Simulation summary

PBEsol + harmonic transition-state theory on rescaled r2SCAN geometries and vibrations gives diffusion of interstitial chlorine in hexagonal MoP (P-6m2, No. 187) (kick-out path with Cl replacing lattice P, slowest axis, lying in the (001) plane) (remark: not checked against measurements; the small cell strains the saddle, raising its energy; one saddle of the network is mostly a move of host atoms, with an assumed prefactor; most of the impurity would be trapped at vacancies, so a measured diffusivity would be lower; reaching this path from the most stable site may cost more) a log₁₀ D (D in m²/s) at 100 °C of -40.1, a log₁₀ D (D in m²/s) at 400 °C of -24.8, a log₁₀ D (D in m²/s) at 800 °C of -17.7, a diffusion activation energy Q (from the slope of the Arrhenius plot at 400 °C) of 2.54 eV and a log10 of the diffusion pre-exponential factor D0 (m²/s) at 400 °C of -5.8. r2SCAN + harmonic transition-state theory predicts that an added oxygen atom in amorphous WSi2 (avg. over cells, w/o tunneling) (remark: not checked against measurements; the glass itself settled at a site, which makes this unsure; the glass itself settled at a saddle, which makes this unsure; for H in metallic glasses such barriers are mostly above the measured ones; a learned potential made the glass; may be off by several orders of magnitude) has a log10 diffusivity (m²/s, 25 °C) of -50.3, a log10 diffusivity (m²/s, 100 °C) of -41.5 and a log10 diffusivity (m²/s, 400 °C) of -26.0. r2SCAN+rVV10 + harmonic transition-state theory on rescaled r2SCAN geometries and vibrations gives He migration by the interstitial mechanism in Ti2N (P42/mnm) (in the fastest direction, along [001]) (remark: not checked against measurements; in at least one functional the barrier is too small to resolve; rough, as the barrier is comparable to kT) a log₁₀ D (D in m²/s) at 100 °C of -7.5, a log₁₀ D (D in m²/s) at 400 °C of -7.4, a log₁₀ D (D in m²/s) at 800 °C of -7.3, a diffusion activation energy Q (from the slope of the Arrhenius plot at 400 °C) of 0.02 eV and a log10 of the diffusion pre-exponential factor D0 (m²/s) at 400 °C of -7.2. r2SCAN+rVV10 + harmonic transition-state theory on rescaled r2SCAN geometries and vibrations predicts that diffusion of interstitial chlorine in cubic HfN (Fm-3m, No. 225) (at the energy minimum Cl displaces one N atom and sits on its lattice site) (remark: not checked against measurements; the small cell strains the interstitial, raising its energy; the small cell strains the saddle, raising its energy; most of the impurity would be trapped at vacancies, so a measured diffusivity would be lower) has a log₁₀ D (D in m²/s) at 100 °C of -35.1, a log₁₀ D (D in m²/s) at 400 °C of -22.7, a log₁₀ D (D in m²/s) at 800 °C of -16.9, a diffusion activation energy Q (from the slope of the Arrhenius plot at 400 °C) of 2.07 eV and a log10 of the diffusion pre-exponential factor D0 (m²/s) at 400 °C of -7.2. r2SCAN+rVV10 + harmonic transition-state theory on rescaled r2SCAN geometries and vibrations gives P migration by the interstitial mechanism in NbAl3 (I4/mmm) (in the fastest direction, within the (001) plane) (remark: not checked against measurements; most of the impurity would be trapped at vacancies, so a measured diffusivity would be lower) a log₁₀ D (D in m²/s) at 100 °C of -16.1, a log₁₀ D (D in m²/s) at 400 °C of -11.8, a log₁₀ D (D in m²/s) at 800 °C of -9.8, a diffusion activation energy Q (from the slope of the Arrhenius plot at 400 °C) of 0.73 eV and a log10 of the diffusion pre-exponential factor D0 (m²/s) at 400 °C of -6.4. r2SCAN+rVV10 + harmonic transition-state theory on rescaled r2SCAN geometries and vibrations predicts that diffusion of interstitial chlorine in hexagonal Ti (P63/mmc, No. 194) (along [001], the slowest diffusion direction) (remark: not checked against measurements) has a log₁₀ D (D in m²/s) at 100 °C of -27.1, a log₁₀ D (D in m²/s) at 400 °C of -17.6, a log₁₀ D (D in m²/s) at 800 °C of -13.2, a diffusion activation energy Q (from the slope of the Arrhenius plot at 400 °C) of 1.58 eV and a log10 of the diffusion pre-exponential factor D0 (m²/s) at 400 °C of -5.7. RPBE + harmonic transition-state theory on rescaled r2SCAN geometries and vibrations gives Cl migration by the interstitial mechanism in TiAl (P4/mmm) (in the slowest direction, within the (001) plane) (remark: not checked against measurements; run without spin, though r2SCAN would give the crystal moments; most of the impurity would be trapped at vacancies, so a measured diffusivity would be lower) a log₁₀ D (D in m²/s) at 100 °C of -26.9, a log₁₀ D (D in m²/s) at 400 °C of -17.5, a log₁₀ D (D in m²/s) at 800 °C of -13.2, a diffusion activation energy Q (from the slope of the Arrhenius plot at 400 °C) of 1.55 eV and a log10 of the diffusion pre-exponential factor D0 (m²/s) at 400 °C of -5.9. RPBE + harmonic transition-state theory on rescaled r2SCAN geometries and vibrations predicts that diffusion of interstitial sulfur in orthorhombic TiSi2 (Cmcm, No. 63) (kick-out path with S replacing lattice Si, fastest axis [001]) (remark: not checked against measurements; an unconverged hop may be higher; most of the impurity would be trapped at vacancies, so a measured diffusivity would be lower) has a log₁₀ D (D in m²/s) at 100 °C of -16.7, a log₁₀ D (D in m²/s) at 400 °C of -12.1, a log₁₀ D (D in m²/s) at 800 °C of -10.0, a diffusion activation energy Q (from the slope of the Arrhenius plot at 400 °C) of 0.76 eV and a log10 of the diffusion pre-exponential factor D0 (m²/s) at 400 °C of -6.5. r2SCAN+rVV10 + harmonic transition-state theory on rescaled r2SCAN geometries and vibrations predicts that He migration by the interstitial mechanism in Ti5Si3 (P63/mcm) (in the slowest direction, within the (001) plane) (remark: not checked against measurements) has a log₁₀ D (D in m²/s) at 100 °C of -38.9, a log₁₀ D (D in m²/s) at 400 °C of -23.9, a log₁₀ D (D in m²/s) at 800 °C of -16.9, a diffusion activation energy Q (from the slope of the Arrhenius plot at 400 °C) of 2.49 eV and a log10 of the diffusion pre-exponential factor D0 (m²/s) at 400 °C of -5.2. RPBE + harmonic transition-state theory on rescaled r2SCAN geometries and vibrations predicts that an added hydrogen atom in amorphous W36Si14N50 (avg. over cells, w/o tunneling) (remark: not checked against measurements; a site's energy may be too low, if the glass itself settled; for H in metallic glasses such barriers are mostly above the measured ones; a learned potential made the glass; may be off by several orders of magnitude) has a log10 diffusivity (m²/s, 25 °C) of -32.9, a log10 diffusivity (m²/s, 100 °C) of -27.6 and a log10 diffusivity (m²/s, 400 °C) of -18.0. r2SCAN + harmonic transition-state theory on rescaled RPBE geometries and vibrations gives diffusion of interstitial boron in cubic Fe (Im-3m, No. 229) (spin-polarized, FM order) (remark: the same calculation in RPBE missed its lab check on diffusivities; this functional tends to overestimate metals' moments; most of the impurity would be trapped at vacancies, so a measured diffusivity would be lower) a log₁₀ D (D in m²/s) at 100 °C of -16.4, a log₁₀ D (D in m²/s) at 400 °C of -12.1, a log₁₀ D (D in m²/s) at 800 °C of -10.1, a diffusion activation energy Q (from the slope of the Arrhenius plot at 400 °C) of 0.72 eV and a log10 of the diffusion pre-exponential factor D0 (m²/s) at 400 °C of -6.7. PBEsol + harmonic transition-state theory on rescaled r2SCAN geometries and vibrations gives diffusion of interstitial chlorine in cubic Mo3Si (Pm-3n, No. 223) (remark: not checked against measurements; one hop wasn't confirmed by a DFT saddle, so a barrier may be higher; most of the impurity would be trapped at vacancies, so a measured diffusivity would be lower) a log₁₀ D (D in m²/s) at 100 °C of -9.3, a log₁₀ D (D in m²/s) at 400 °C of -8.4, a log₁₀ D (D in m²/s) at 800 °C of -8.0, a diffusion activation energy Q (from the slope of the Arrhenius plot at 400 °C) of 0.14 eV and a log10 of the diffusion pre-exponential factor D0 (m²/s) at 400 °C of -7.3.